crystal; case; method; remark; NQCC C_Q for ¹⁷O [MHz]
a-GaZnO (Ga:Zn = 2:1); O atom (bonded to 2 Ga and 1 Zn at 1.81 to 2.00 Å), defect-free, quenched sample 1; HSE06 on r2SCAN geometries; "such values missed their lab check; a learned potential made the glass"; 5.35
amorphous InGaZnO4 of low density (5.53 g/cm³); "O atom (bonded to 1 Ga and 2 Zn; 3.63 Å from the defect) at an O vacancy (charge +2; the missing O was bonded to 2 Ga and 2 Zn; nearest metals Zn at 2.1 Å, Ga at 2.3 Å, Ga at 2.4 Å, Zn at 2.4 Å and Ga at 2.9 Å)"; LAK on r2SCAN geometries; "such values missed their lab check; a learned potential made the glass"; 5.02
amorphous In-Ga-Zn-O (In:Ga:Zn = 1:1:2); "O atom (bonded to 1 Ga and 2 Zn; 2.00 Å from the defect) at an O vacancy holding two H (charge +2; as one H on metal and a hydroxyl; the missing O was bonded to 3 In and 1 Zn; nearest metals Zn at 1.9 Å, In at 2.0 Å, In at 2.3 Å, In at 2.9 Å and Zn at 3.7 Å)"; HSE06 on r2SCAN geometries; "such values missed their lab check; a learned potential made the glass"; -4.27
amorphous In-Ga-Zn-O (In:Ga:Zn = 2:1:1); "O atom (bonded to 2 In and 1 Ga; to 3 In and 1 Ga without the defect; 3.38 Å from the defect) at interstitial H (charge -1; as a hydroxyl; nearest metals Zn at 2.5 Å, Zn at 2.6 Å, Ga at 2.7 Å, In at 2.8 Å and Ga at 3.0 Å)"; LAK on r2SCAN geometries; "such values missed their lab check; a learned potential made the glass; the structure isn't a minimum in HSE06; metals trap two of the electrons, and in HSE06 such forms are almost never as stable as charge +1; includes a lasting rearrangement of the glass"; 3.75
amorphous In-Ga-Zn-O (In:Ga:Zn = 4:2:3); "O atom (bonded to 1 In, 1 Ga and 2 Zn; 2.83 Å from the defect) at an O vacancy (charge +2; the missing O was bonded to 4 In; nearest metals In at 2.3 Å, In at 2.3 Å, In at 2.6 Å, In at 2.6 Å and In at 3.3 Å)"; LAK on r2SCAN geometries; "such values missed their lab check; a learned potential made the glass"; -3.21
a-GaZnO (Ga:Zn = 1:5); "O atom (bonded to 4 Zn; 3.51 Å from the defect) at an O vacancy holding two H (charge 0; as two H on metals; the missing O was bonded to 4 Zn; nearest metals Zn at 1.7 Å, Zn at 1.8 Å, Zn at 2.8 Å, Zn at 2.9 Å and Zn at 3.7 Å)"; HSE06 on r2SCAN geometries; "such values missed their lab check; a learned potential made the glass; the sign means little, as η is near 1"; -2.03
amorphous In-Ga-Zn oxide (In:Ga:Zn = 1:3:6); "O atom (bonded to 3 Zn; 2.76 Å from the defect) at an O vacancy holding two H (charge +2; as one H on metal and a hydroxyl; the missing O was bonded to 1 In, 1 Ga and 1 Zn; nearest metals Ga at 2.1 Å, Zn at 2.5 Å, In at 2.7 Å, Zn at 3.3 Å and Ga at 3.5 Å)"; LAK on r2SCAN geometries; "such values missed their lab check; a learned potential made the glass"; 4.20
a-InZnO (In:Zn = 1:5); "O atom (bonded to 4 Zn; 3.20 Å from the defect) at an O vacancy (charge +2; the missing O was bonded to 4 Zn; nearest metals Zn at 1.9 Å, Zn at 2.3 Å, Zn at 2.3 Å, Zn at 2.6 Å and Zn at 3.1 Å)"; LAK on r2SCAN geometries; "such values missed their lab check; a learned potential made the glass"; 2.91
amorphous Ga2O3; O atom (bonded to 3 Ga at 1.85 to 1.92 Å) (the higher in coupling of 2 such), defect-free, quenched sample 2; LAK on r2SCAN geometries; "such values missed their lab check; a learned potential made the glass"; 6.68
amorphous In-Ga-Zn-O (In:Ga:Zn = 1:1:4); "O atom (bonded to 1 In, 1 Ga and 1 Zn; 3.22 Å from the defect) at interstitial H (charge +1; as a hydroxyl; nearest metals Zn at 2.5 Å, Zn at 2.5 Å, In at 2.6 Å, Zn at 2.7 Å and In at 2.7 Å)"; HSE06 on r2SCAN geometries; "such values missed their lab check; a learned potential made the glass; includes a lasting rearrangement of the glass"; 5.41
amorphous In-Ga-Zn-O (In:Ga:Zn = 2:1:2); "O atom (bonded to 4 In; 3.41 Å from the defect) at an O vacancy holding two H (charge +2; as one H on metal and a hydroxyl; the missing O was bonded to 2 In, 1 Ga and 1 Zn; nearest metals Zn at 1.9 Å, In at 2.2 Å, Ga at 2.4 Å, In at 2.6 Å and Zn at 3.2 Å)"; LAK on r2SCAN geometries; "such values missed their lab check; a learned potential made the glass"; -0.61
amorphous In-Ga-Zn-O (In:Ga:Zn = 3:2:1); "O atom (bonded to 4 In; 3.21 Å from the defect) at an O vacancy holding two H (charge 0; as two H on metals; the missing O was bonded to 2 In, 1 Ga and 1 Zn; nearest metals Zn at 1.9 Å, Ga at 2.1 Å, In at 2.5 Å, In at 3.1 Å and In at 3.6 Å)"; LAK on r2SCAN geometries; "such values missed their lab check; a learned potential made the glass"; 2.20